crystal & functional & result & expt. \\
\hline
trigonal magnesium bromide (0001)/tetragonal tin dioxide (110) junction, coincidence cell 3 & r2SCAN+rVV10 with HSE06 band edges & hole barrier from MgBr$_{2}$ into SnO$_{2}$ 1.07 eV; electron barrier from SnO$_{2}$ into MgBr$_{2}$ 3.68 eV & - \\
cubic TiPtSn (100)/cubic SnF$_{3}$ (100) junction & r2SCAN+rVV10 with HSE06 band edges & hole barrier from TiPtSn into SnF$_{3}$ 2.58 eV; electron barrier from SnF$_{3}$ into TiPtSn -0.187 eV & - \\
orthorhombic Si$_{2}$CN$_{4}$ (100)/ferroelectric orthorhombic hafnium oxide (110) junction & r2SCAN+rVV10 with HSE06 band edges & hole barrier from Si$_{2}$CN$_{4}$ into HfO$_{2}$ 0.942 eV; electron barrier from HfO$_{2}$ into Si$_{2}$CN$_{4}$ 0.670 eV & - \\
eulytite-type bismuth germanate (100)/hexagonal cadmium selenide (11$\bar{2}$0) junction & r2SCAN+rVV10 with HSE06 band edges & hole barrier from Bi$_{4}$Ge$_{3}$O$_{12}$ into CdSe -1.78 eV; electron barrier from CdSe into Bi$_{4}$Ge$_{3}$O$_{12}$ 1.34 eV & - \\
cubic magnesium germanide (110)/rhombohedral LiRhO$_{2}$ (10$\bar{1}$4) junction & r2SCAN+rVV10 with HSE06 band edges & hole barrier from Mg$_{2}$Ge into LiRhO$_{2}$ 1.12 eV; electron barrier from LiRhO$_{2}$ into Mg$_{2}$Ge -1.84 eV & - \\
scheelite-type zirconium germanate (112)/cubic cadmium telluride (110) junction & r2SCAN+rVV10 with HSE06 band edges & hole barrier from ZrGeO$_{4}$ into CdTe -2.95 eV; electron barrier from CdTe into ZrGeO$_{4}$ 1.58 eV & - \\
trigonal BaMg$_{2}$As$_{2}$ (0001)/half-Heusler lithium zinc phosphide (110) junction & r2SCAN+rVV10 with HSE06 band edges & hole barrier from BaMg$_{2}$As$_{2}$ into LiZnP -0.313 eV; electron barrier from LiZnP into BaMg$_{2}$As$_{2}$ -0.591 eV & - \\
cubic sodium chloride (100)/orthorhombic iron diphosphide (101) junction & r2SCAN+rVV10 with HSE06 band edges & hole barrier from NaCl into FeP$_{2}$ -2.52 eV; electron barrier from FeP$_{2}$ into NaCl 2.55 eV & - \\
tetragonal barium titanate (110)/orthorhombic BaCu$_{2}$Se$_{2}$ (100) junction & r2SCAN+rVV10 with HSE06 band edges & hole barrier from BaTiO$_{3}$ into BaCu$_{2}$Se$_{2}$ -3.09 eV; electron barrier from BaCu$_{2}$Se$_{2}$ into BaTiO$_{3}$ -1.49 eV & - \\
rhombohedral germanium telluride (11$\bar{2}$0)/monoclinic arsenic triselenide (010) junction & r2SCAN+rVV10 with HSE06 band edges & hole barrier from GeTe into As$_{2}$Se$_{3}$ 1.13 eV; electron barrier from As$_{2}$Se$_{3}$ into GeTe -0.133 eV & - \\
hexagonal gallium nitride (11$\bar{2}$0)/monoclinic AlGa$_{3}$N$_{4}$ (010) [wurtzite (11-20)] junction & r2SCAN+rVV10 with HSE06 band edges & hole barrier from GaN into AlGa$_{3}$N$_{4}$ 0.176 eV; electron barrier from AlGa$_{3}$N$_{4}$ into GaN -0.357 eV & the interface of GaN with Al0.25Ga0.75N: conduction band offset = 0.36 eV (in size) \\
orthorhombic barium magnesium fluoride (010)/orthorhombic lanthanum yttrium oxide (100) junction & r2SCAN+rVV10 with HSE06 band edges & hole barrier from BaMgF$_{4}$ into LaYO$_{3}$ -3.58 eV; electron barrier from LaYO$_{3}$ into BaMgF$_{4}$ -0.471 eV & - \\
P-4m2 HgCdTe2(001) [zincblende (100)] on P21/c Ag2SiS3(001) & r2SCAN+rVV10 with HSE06 band edges & hole barrier from HgCdTe$_{2}$ into Ag$_{2}$SiS$_{3}$ 0.828 eV; electron barrier from Ag$_{2}$SiS$_{3}$ into HgCdTe$_{2}$ -1.25 eV & - \\
silica (101) [P4$_{1}$2$_{1}$2]/hexagonal perovskite Ba$_{5}$Nb$_{4}$O$_{15}$ (0001) junction & r2SCAN+rVV10 with HSE06 band edges & hole barrier from SiO$_{2}$ into Ba$_{5}$Nb$_{4}$O$_{15}$ -3.69 eV; electron barrier from Ba$_{5}$Nb$_{4}$O$_{15}$ into SiO$_{2}$ -0.238 eV & - \\
P-3m1 BaMg2Bi2(0001) on R-3c Al2O3(0001) & r2SCAN+rVV10 with HSE06 band edges & hole barrier from BaMg$_{2}$Bi$_{2}$ into Al$_{2}$O$_{3}$ 4.95 eV; electron barrier from Al$_{2}$O$_{3}$ into BaMg$_{2}$Bi$_{2}$ -2.67 eV & - \\
cubic strontium telluride (100)/rock-salt sodium iodide (100) junction, coincidence cell 2 & r2SCAN+rVV10 with HSE06 band edges & hole barrier from SrTe into NaI 1.79 eV; electron barrier from NaI into SrTe -0.478 eV & - \\